DFT results

When a Re atom occupying a Si lattice site (Re_Si) in α-quartz SiO2 [P3221] (charge -1, spin 2, about C2 symmetry, nucleus: O with 2 Si at 1.60 to 1.62 Å, 4.04 Å from the atom with the most spin, mean of 2 alike) is calculated with PBEsol on HSE06 geometries (remark: the ground state is unsure), the ¹⁷O Fermi contact term is -1.19 MHz, the electron–nuclear dipolar coupling constant T for ¹⁷O (A∥ = A_iso + 2T) is -0.25 MHz, the ¹⁷O C_Q is -4.98 MHz and the Voronoi atomic spin population ρ is 0.005 electrons.
We ran HSE06 hybrid DFT on the Σ5 (001) twist grain boundary in rock-salt MgO (remark: not checked against measurements; the cut leaves faces that lie above the crystal's plain ones) and found that its work of separation into two free surfaces is 0.96 J/m².
We ran rev-vdW-DF2 on SiH2Br on Si-terminated tetragonal WSi2(112) and found that its net adsorbate charge (Bader partitioning of the electron density) is -0.08 e, its adsorbate-induced work function change, one adsorbate per 1.24 nm² is 0.12 eV and its highest-frequency harmonic mode of the adsorbate is 2148 cm-1.
When Cu on Ti's site in amorphous Ti42C17N41 (mean over sites) is calculated with r2SCAN meta-GGA (remark: not checked against measurements; a learned potential made the glass), the substitution energy relative to bulk Cu and bulk Ti is 3.80 eV.
We ran r2SCAN meta-GGA on an O atom (neighbours Ga at 1.84 Å (which has 4 O), Ga at 1.90 Å (5 O), In at 2.13 Å (4 O); 3.03 Å from the defect) at interstitial H (charge -1; as H on metal; nearest metals In at 1.7 Å, Zn at 3.0 Å, Ga at 3.2 Å, Zn at 3.4 Å and Zn at 3.5 Å) in amorphous InGaZnO4 generated with a cooling rate of 270 K/ps (remark: not checked against measurements; a learned potential made the glass; usually not the lowest form at this charge; without the cell's charged background, about 0.2 eV higher per unit of positive charge; with the core hole its sign may differ) and found that its initial-state O 1s core-level shift (CLS) from the mean O binding energy in the defect-free film is -0.58 eV and its initial-state O 1s core-level shift (CLS) from the same atom's binding energy in the pristine structure is -0.54 eV.
We ran HSE06 on r2SCAN+rVV10 geometries on an unsupported 8-cation-layer (101) slab cleaved from ferroelectric o-ZrO2 (Pca21) (spontaneous polarization along c, positive termination gains 2 F⁻ and negative termination has 2 O swapped for F, both per 37 Å²) (remark: not checked against measurements; the k-mesh can miss a band edge) and found that its IE (positive polar face) is 8.31 eV, its ionization potential of the negatively polarized surface is 6.43 eV, its electron affinity χ of the positively poled surface is 3.42 eV, its electron affinity (EA) on the face with negative polarisation charge is 1.53 eV and its calculated E_g (counting any surface states) is 4.9 eV.
When gaseous SiOI2⁺ (doublet, cation of: diiodooxosilicon) is calculated with ωB97X-D3(BJ), the energy of zero-point vibrations is 0.136 eV.
When beta1-AlCu3 is calculated with r2SCAN + Boltzmann transport (remark: this method missed its lab check; the phonons aren't converged; the lattice has imaginary phonons at 295 K in one or more functionals), the λ_mfp at 295 K, from ρλ/ρ_e-ph is 16.7 nm and the current-weighted mean electron scattering length λ_mfp at 295 K is 17.4 nm.
We ran RPBE//rev-vdW-DF2 on the dissociation of adsorbed HCO into adsorbed CO and H on the Ni/Si-terminated NiSi(111) surface (remark: a much lower path may exist) and found that its activation energy from the adsorbed reactant is 1.28 eV.
We ran ωB97M-V//ωB97X-D3(BJ) on the gas-phase dissociation TiFCl⁻ → TiF⁻ + Cl (remark: not checked against measurements; a ground state's spin is unsure) and found that its dissociation energy at 0 K is 5.23 eV.
We ran rev-vdW-DF2 on the band of the bend of CH bonded to two C (the 6th highest in wavenumber of 7 such; one mode per cell) at the reacting site after the step O-H* + Hf(MeCp)2Me(OMe) → O-Hf(MeCp)2(OMe)* + CH4 on hydroxyl-terminated α-Al2O3(0001) (15.3 μ-OH/nm²) (lateral cell size 1.4 nm²) (remark: not checked against measurements; the product may have lower forms) and found that its absolute IR intensity A per cell (E-field perpendicular to the surface) is 0.4 km/mol.
We ran DFT (PBEsol) on Ni on the Cu site at the (101)[010] symmetric tilt grain boundary in θ-CuAl2 (A = 0.92 nm² per solute) (remark: not checked against measurements; a lower structure of the clean boundary exists) and found that its E_seg,min (from a substitutional site in bulk CuAl2, negative if bound) is -0.10 eV.
We ran LAK on 3R-Ta2CS2 [R-3m] (r2SCAN structure) (remark: without dispersion, so weakly bound layers or chains may lie too far apart) and found that its ballistic-limit conductance per cross-sectional area, current crossing the (0001) plane is 0.0865 ×10¹⁵ S/m², its ballistic-limit conductance per cross-sectional area, current crossing the (10-10) plane is 0.484 ×10¹⁵ S/m², its ballistic-limit conductance per cross-sectional area, current crossing the (11-20) plane is 0.486 ×10¹⁵ S/m² and its ballistic-limit conductance per cross-sectional area, current crossing the (10-11) plane is 0.482 ×10¹⁵ S/m².
When P42/nmc-phase HfO2 whose cation sites are 3.12% Ba and whose O sites are 1.56% vacant, the vacancies compensating the dopant (ε_xx = ε_yy = +3% referred to the polar phase's (111) plane, this phase's own lowest-energy orientation, one SQS realization, Hf31BaO63) is calculated with DFT (PBEsol) (remark: the same calculation in r2SCAN+rVV10 missed its lab check; the tetragonal cell is distorted, and is tetragonal only on average), the average low-frequency dielectric constant at constant strain is 27.3, the static ε^S_33 in the film frame, fourfold axis at ~55° to the film normal is 24.5, the lowest principal static κ at fixed strain is 20.2, the intermediate principal static dielectric constant at constant strain is 28.5 and the maximum principal static dielectric constant, strain-clamped is 33.2.
When an isolated pair of neutral Ni and Ta atoms (lowest electronic state found, relative to the separate atoms) is calculated with scalar-relativistic CCSD(T) (remark: not checked against measurements; lacks spin-orbit coupling, which matters here), the interatomic potential energy U(r) at r = 1.3 Å is 26.04 eV, the interatomic potential energy U(r) at r = 1.4 Å is 14.37 eV, the interatomic potential energy U(r) at r = 1.5 Å is 7.419 eV, the interatomic potential energy U(r) at r = 1.6 Å is 3.479 eV, the interatomic potential energy U(r) at r = 1.8 Å is -0.730 eV and the interatomic potential energy U(r) at r = 2 Å is -1.716 eV.
When the gas-phase reaction AlH2(Me-amd) → AlH2(CH3) + CH3NCNCH3 (Me-amd: N,N'-dimethylacetamidinate) is calculated with RPBE//PBE0-D3(BJ) (remark: the same calculation in ωB97M-V missed its lab check on main-group barriers; a bond opens before this saddle, over an unknown barrier), the Eyring activation enthalpy at 298 K (single step) is 215.4 kJ mol⁻¹.
We ran HSE06 on r2SCAN geometries on a Ga atom (neighbours O at 1.93, 1.98, 2.02 and 2.03 Å; nearest metal Ga at 2.72 Å; 1.66 Å from the defect) with the most spin in its sphere at an O vacancy (charge +1; the missing O was bonded to 3 Ga; nearest metals Ga at 1.7 Å, Ga at 1.7 Å, Ga at 2.5 Å, Ga at 3.1 Å and Ga at 3.1 Å) in amorphous Ga2O3 (remark: a learned potential made the glass; this form is never the stable one in HSE06) and found that its s-channel spin population in the atom's projector augmented-wave sphere is 0.111 electrons, its p-projected spin density integrated over the atomic PAW sphere is 0.081 electrons and its spin-up minus spin-down d occupation in the atom's PAW sphere is 0.014 electrons.
When the reaction CH3C* → CH3* + C* on Si-terminated TiSi(210) (axes b < c < a) is calculated with harmonic transition-state theory on optB88-vdW//rev-vdW-DF2 (remark: the same calculation in rev-vdW-DF2 missed its lab check on barriers; the surface itself rearranges), the log10 of the site-normalized backward rate constant in s⁻¹ at unit coverages, 300 °C is 3.6.
When an O atom (bonded to 2 In and 2 Ga; to 2 In and 1 Ga without the defect; 2.58 Å from the defect) at interstitial H (charge -1; as H on metal; nearest metals In at 1.9 Å, In at 2.0 Å, Ga at 2.6 Å, In at 2.9 Å and Ga at 3.4 Å) in a-InGaO (In:Ga = 1:1) is calculated with r2SCAN meta-GGA (remark: such values missed their lab check; a learned potential made the glass; usually not the lowest form at this charge; includes a lasting rearrangement of the glass), the ¹⁷O quadrupolar coupling constant C_Q is -2.87 MHz and the quadrupole asymmetry parameter η is 0.89.
We ran r2SCAN+rVV10 on a free-standing (-111) film of 5 cation layers cut from monoclinic (P21/c) Hf0.5Zr0.5O2 (Hf and Zr in alternate planes, with 1 × (O replaced by 2 Cl) on each face per 44 Å² cell) (remark: not checked against measurements) and found that its layer-averaged cation Bader charge (cation layer 1, numbered from the side with the higher vacuum level) is 2.63 e, its layer-averaged cation Bader charge (cation layer 2, numbered from the side with the higher vacuum level) is 2.66 e, its layer-averaged cation Bader charge (cation layer 3, numbered from the side with the higher vacuum level) is 2.66 e, its layer-averaged cation Bader charge (cation layer 4, numbered from the side with the higher vacuum level) is 2.67 e and its layer-averaged cation Bader charge (cation layer 5, numbered from the side with the higher vacuum level) is 2.63 e.
We ran r2SCAN meta-GGA on the V_Al–H complex in AlTiN2 [I41/amd] (H-N coordination number 1, one Ti leaves its site to form the antisite Ti_Al) (remark: rough, from a coarse k-mesh) and found that its trace of the relaxation volume tensor is 0.5 Å3.
We ran CCSD(T)//ωB97X-D3(BJ) on the gas-phase dissociative ionization e⁻ + TiF2(OH) → TiF(OH)⁺ + F + 2 e⁻ (remark: not checked against measurements) and found that its thermodynamic threshold (T = 0 K) is 13.80 eV.
When an In atom (neighbours O at 2.05, 2.15, 2.17 and 2.30 Å; H at 1.86 Å; nearest metal Zn at 3.42 Å; 1.86 Å from the defect) at an O vacancy holding one H (charge +1; as H on metal; the missing O was bonded to 2 In and 1 Ga; nearest metals In at 2.0 Å, In at 2.2 Å, Ga at 2.9 Å, In at 3.3 Å and In at 3.9 Å) in amorphous phase of In-Ga-Zn-O with 4:1:1 cation stoichiometry is calculated with LAK ΔSCF on r2SCAN geometries (remark: not checked against measurements; a learned potential made the glass; includes a lasting rearrangement of the glass; without the cell's charged background, about 0.2 eV higher per unit of positive charge), the ΔBE(In 3d) relative to the In mean in the defect-free film is -0.07 eV.
We ran RPBE//r2SCAN+rVV10 on the reaction HfCp(NMe2)3 → Hf(NMe2)3* + C5H5* (HfCp(NMe2)3 = (cyclopentadienyl)tris(dimethylamido)hafnium) on bare (110) face of molybdenum (lateral cell area: 1.12 nm²) (remark: r2SCAN+rVV10 missed its lab check on barriers; a higher saddle may lie on the way; crowded by its periodic images; the saddle covers only part of the step) and found that its barrier height measured from the adsorbed state is 0.80 eV and its E_TS relative to the separated reactants is 1.16 eV.